Simulation summary

Compound  Space group  Case  Functional  Remark  Result
La3Sn3Y2  P6_3/mcm, No. 193  neutral Y on the Sn site, cell size N_atoms = 32  PBEsol  -  density of states within about 0.4 eV of the Fermi level 1.063 states/eV per atom
YScCu2Ga2  P-3m1  Zr substituting for Sc, 1 in 6  HSE06  -  density of states within about 0.4 eV of the Fermi level 0.398 states/eV per atom
Au4TiZn3  Cmmm, No. 65  -  BEEF-vdW  -  density of states within about 0.4 eV of the Fermi level 0.516 states/eV per atom
Pt3Se5Te5V2  P1, No. 1  -  r²SCAN+rVV10  -  density of states within about 0.4 eV of the Fermi level 0.383 states/eV per atom; spin polarisation near the Fermi level 44.24 %; largest spin moment on one atom 1.500 μB
SbTa2Ti  P4_2/mmc, No. 131  -  HSE06  -  density of states within about 0.4 eV of the Fermi level 0.741 states/eV per atom
Pt3Cu2In  C2/m  -  HSE06  -  density of states within about 0.4 eV of the Fermi level 0.263 states/eV per atom
Hf2Ir3Sc2  R-3m, No. 166  Pd at the Ir position (11-fold site), sublattice concentration 1/21  LDA  -  density of states within about 0.4 eV of the Fermi level 0.429 states/eV per atom
Ir2La6NiPt  R3, No. 146  -  r2SCAN  -  density of states within about 0.4 eV of the Fermi level 0.733 states/eV per atom
Ca2Ru2O7  I41/amd  -  PBEsol  -  density of states within about 0.4 eV of the Fermi level 0.651 states/eV per atom
CoCu3Ni4  P3m1, No. 156  Ag at the Cu position (next to 3 Co and 9 Cu), 16.7% Ag-doped  TASK  -  density of states within about 0.4 eV of the Fermi level 0.954 states/eV per atom; spin polarisation near the Fermi level -71.64 %; largest spin moment on one atom 1.942 μB
S5Te3V2W2  P3m1, No. 156  Mo at the W position (next to 6 Te), sublattice concentration 1/6  rVV10  -  density of states within about 0.4 eV of the Fermi level 0.381 states/eV per atom; spin polarisation near the Fermi level -22.47 %; net spin moment of the cell 4.758 μB; largest spin moment on one atom 0.808 μB
Cu2SnZr  P6_3/mmc, No. 194  -  TASK  -  density of states within about 0.4 eV of the Fermi level 0.215 states/eV per atom
C2HfTa  P3m1, No. 156  Zr at the Hf position (site 1 of 3), sublattice concentration 1/9  mBEEF  -  density of states within about 0.4 eV of the Fermi level 0.238 states/eV per atom
F6Li2W  P-31m, No. 162  neutral Li vacancy, cell size N_atoms = 27  PBEsol  doubtful: the average over energy may be far from the value at the Fermi level itself, and can even change the other way  density of states within about 0.4 eV of the Fermi level 0.931 states/eV per atom
RhSi3U2  P6/mmm, No. 191  -  LDA  -  density of states within about 0.4 eV of the Fermi level 1.988 states/eV per atom; spin polarisation near the Fermi level 48.84 %; largest spin moment on one atom 1.592 μB
CaNi4O8  R-3m, No. 166  Cu at the Ni position (site 1 of 2), sublattice concentration 1/8  LDA  -  density of states within about 0.4 eV of the Fermi level 0.647 states/eV per atom; spin polarisation near the Fermi level 13.43 %; net spin moment of the cell 1.517 μB; largest spin moment on one atom 1.003 μB
In3Pd12Pt  P4/mmm, No. 123  -  r2SCAN  -  density of states within about 0.4 eV of the Fermi level 0.891 states/eV per atom
La7Bi3N2  I4/mmm  -  r²SCAN+SOC  -  density of states within about 0.4 eV of the Fermi level 0.762 states/eV per atom
S4Se4Sn3Ta  P2/m, No. 10  -  r²SCAN+D3(BJ)  -  density of states within about 0.4 eV of the Fermi level 0.163 states/eV per atom
Ca2ZnGa7  P-4m2  neutral Zn-on-Ga antisite (site 1 of 5), 30-atom cell  r²SCAN+SOC  -  density of states within about 0.4 eV of the Fermi level 0.236 states/eV per atom
A15 AuTa3  Pm-3n, No. 223  Fe at the Au position, sublattice concentration 1/8  HSE12s  -  density of states within about 0.4 eV of the Fermi level 0.849 states/eV per atom
MgPtTe  F-43m, No. 216  neutral Mg vacancy, cell size N_atoms = 24  LDA  -  density of states within about 0.4 eV of the Fermi level 0.187 states/eV per atom
MoSe8Ti2Zr  -  free-standing 2D crystal  HSE06  -  density of states within about 0.4 eV of the Fermi level 0.164 states/eV per atom; spin polarisation near the Fermi level 69.77 %; largest spin moment on one atom 1.801 μB
AlBaPdSr  R3m, No. 160  neutral Ba on the Sr site, cell size N_atoms = 28  HSE06  -  density of states within about 0.4 eV of the Fermi level 0.759 states/eV per atom